Calculated properties

1. NaAc3GeS3 (Pm-3m): DFT (r2SCAN) volumetric mass density 6.04 g/cm³, energy relative to competing phases 2 meV/atom, E_coh 4.94 eV/atom, density of states at the Fermi level 0.05 per eV per atom